ordered Ga$_{0.2}$Al$_{0.8}$ (#139) / r²SCAN / interband ε2 (3 eV) 6.3 / interband ε2 (5 eV) 1.2
Y$_{2}$Zn$_{3}$In$_{3}$ (#47) / r²SCAN / interband ε2 (3 eV) 10 / interband ε2 (5 eV) 7.6
Sr$_{2}$PdSi$_{2}$ (#12) / r²SCAN / interband ε2 (3 eV) 8.3 / interband ε2 (5 eV) 5.8
Sr$_{2}$Ag$_{2}$Sn (#127) / r²SCAN / interband ε2 (3 eV) 6.8 / interband ε2 (5 eV) 3.3
Mg$_{4}$PtCu (#97) / r²SCAN / interband ε2 (0.5 eV) 94 / interband ε2 (0.75 eV) 45 / interband ε2 (1 eV) 30 / interband ε2 (1.25 eV) 26 / interband ε2 (1.5 eV) 21 / interband ε2 (2 eV) 14
LaRuGa (#62) / r²SCAN / interband ε2 (0.5 eV) 48 / interband ε2 (0.75 eV) 38 / interband ε2 (1 eV) 30 / interband ε2 (1.25 eV) 25 / interband ε2 (1.5 eV) 22 / interband ε2 (2 eV) 20
Ca$_{2}$TiNbN$_{4}$ (#10) / r²SCAN / interband ε2 (0.5 eV) 3.2 / interband ε2 (0.75 eV) 0.76 / interband ε2 (1 eV) 0.23 / interband ε2 (1.25 eV) 0.25 / interband ε2 (1.5 eV) 0.55 / interband ε2 (2 eV) 2.4
LaP2Ti (R-3m, rhombohedral) / r²SCAN / interband ε2 (3 eV) 12 / interband ε2 (5 eV) 8.8
ordered La$_{2}$Sn$_{0.5}$Si$_{0.5}$Te (#10) / r²SCAN+rVV10 / interband ε2 (0.5 eV) 19 / interband ε2 (0.75 eV) 15 / interband ε2 (1 eV) 14 / interband ε2 (1.25 eV) 13 / interband ε2 (1.5 eV) 12 / interband ε2 (2 eV) 8.7
Y$_{2}$Ir (#62) / r²SCAN / interband ε2 (0.5 eV) 45 / interband ε2 (0.75 eV) 34 / interband ε2 (1 eV) 25 / interband ε2 (1.25 eV) 21 / interband ε2 (1.5 eV) 21 / interband ε2 (2 eV) 16
Co$_{3}$Al (#225) / r²SCAN / interband ε2 (3 eV) 9.8 / interband ε2 (5 eV) 6.4
CaRuSn$_{4}$ (#140) / r²SCAN / interband ε2 (3 eV) 20 / interband ε2 (5 eV) 9.0